HSE06 predicts that a neutral Bi vacancy (site 1 of 2) in KBi2SbO6 in R3 (40-atom cell) has a calculated max. energy gap near EF of 1.803 eV and a calculated electronic gap between occupied and empty levels of 0.000 eV. r²SCAN predicts that As2 Nb1 Rh1 in Pnma has an a of 5.707 Å, a unit-cell edge length b of 3.556 Å, a unit cell dimension c of 12.86 Å, a density of 8.798 g/cm3, an average nearest-neighbour interatomic distance of 2.490 Å and a minimum interatomic distance of 2.436 Å. MACE-MPA-0 (machine-learned potential) predicts that Cd2 Mg2 S3 Se1 in Amm2 has a polycrystalline shear modulus in the Voigt-Reuss-Hill approximation of 15.36 GPa, an isotropic Young's modulus in the Voigt–Reuss–Hill (VRH) scheme of 41.78 GPa, a polycrystalline Poisson's ratio ν (Hill average) of 0.360, a longitudinal sound velocity vl (polycrystalline) of 4.401 km/s, an isotropic aggregate VS of 2.057 km/s and a Debye characteristic temperature from elastic data of 233.8 K. SevenNet-l3i5 (machine-learned potential) gives neutral v_Ge (site 2 of 2) in Ge1 Si5 in R3 (48-atom simulation cell, Si-rich chemical potentials) an energy of formation of 2.42 eV. MACE-MPA-0 (machine-learned potential) gives As2 Ba2 Mg1 in Cmc2₁ a lowest Γ-point phonon frequency excluding acoustic modes (imaginary reported as negative) of 53.13 cm^-1. HSEsol gives the (001) surface of CsAlSe2 in C2/c (5.5 Å film) a CBM depth below vacuum of 2.02 eV. LDA+SOC predicts that Cr2 S4 Zr1 (001) in C2/m (film thickness 5.4 Å) (remark: doubtful: it includes the strain energy of another functional's geometry) has a surface energy of 0.38 J m-2. HSE06 gives neutral v_Cu in Cu1 S4 Ti1 Zr1 in Imma (pure-element reservoirs, 28-atom supercell) (remark: doubtful: it includes the strain energy of another functional's geometry) an energy of formation of 0.15 eV. r²SCAN+D3(BJ)+SOC gives neutral Ge_Si (site 2 of 2) in Ge1 Pd4 Pt2 Si2 in P1 (simulation box of 27 atoms) an average DOS within approximately ±0.4 eV of the Fermi level of 0.212 states/eV per atom. LDA predicts that Co4 Ga1 Se8 in I-4m2 has an average DOS within approximately ±0.4 eV of the Fermi level of 0.648 states/eV per atom. PBEsol gives neutral Teᵢ in S2 Te3 Y6 Zn1 in C2/m (simulation box of 36 atoms) (remark: doubtful: a label or description may not fit the structure that was computed) an average DOS within approximately ±0.4 eV of the Fermi level of 0.462 states/eV per atom. r²SCAN predicts that B_Ge (site 2 of 2) in Ag4 Cd1 Ge2 S7 in Cc (1/4 substitution) has a calculated max. energy gap near EF of 1.393 eV and a calculated electronic gap between occupied and empty levels of 0.000 eV. PBEsol gives neutral v_Pt in Pt1 Sb1 Yb1 in F-43m (pure-element reservoirs, 24-atom supercell) an energy of formation of 1.07 eV. HSE06 predicts that Zn substituting for C in CN in Pnnm (1 in 16) has a calculated max. energy gap near EF of 2.561 eV and a calculated electronic gap between occupied and empty levels of 2.561 eV. r²SCAN+rVV10 predicts that neutral Nᵢ in Ag1 In12 Mg3 in P4/mmm (pure-element reservoirs, 32-atom supercell) has an energy of formation of 0.45 eV. WC gives neutral Va_Ta (site 2 of 3) in C6 Hf2 Ta3 V1 in P3m1 (simulation box of 48 atoms) an average DOS within approximately ±0.4 eV of the Fermi level of 0.288 states/eV per atom. PBEsol+DMFT gives the (110) surface of V2CrCo in P4/mmm (8.1 Å film) a maximum long-time d-shell magnetic moment in the paramagnetic phase of 0.892 Bohr magnetons, an instantaneous d-shell moment (maximum over sites) of 2.285 Bohr magnetons and a quasi-particle mass in units of the bare band mass of 1.616. r²SCAN+rVV10 gives Pt substituting for Al in delafossite CuAlO2 in R-3m (1 in 16) a total spin moment per cell of 1 Bohr magnetons and a largest atomic spin magnetic moment of 0.584 Bohr magnetons. r²SCAN predicts that Pd_Pt in Ge1 Ir1 Pt1 in F-43m (1/8 substitution) has an a of 5.768 Å, an average bond length at the dopant site (4 nearest neighbors) of 2.495 Å and a relative change in mean atomic volume of -0.060 %. N12 predicts that Cd1 Cl6 K1 Sb1 in P312 has an effective mass of electrons of 1.32 m0. r²SCAN+rVV10 gives As substituting for Se (site 3 of 4) in NbWS2Se2 in P3m1 (1 in 16) an a of 3.305 Å, a unit cell dimension c of 25.49 Å, an average bond length at the dopant site (3 nearest neighbors) of 2.592 Å and a relative change in mean atomic volume of -0.058 %. r²SCAN gives neutral Cu_Al (site 2 of 3) in Al5 Cu1 in P-6m2 (24-atom simulation cell, Cu-rich chemical potentials) an energy of formation of -0.07 eV. HSE03 gives the (001) surface of ScHfAg in Pnma (18.1 Å film) an average DOS within approximately ±0.2 eV of the Fermi level of 1.148 states/eV per atom. PBEsol predicts that neutral v_C (site 2 of 2) in C2 Ge3 in Imm2 (30-atom simulation cell, Ge-rich chemical potentials) (remark: doubtful: it relaxed to a cell whose proportions differ from the given one's by over 8%) has an energy of formation of 2.47 eV.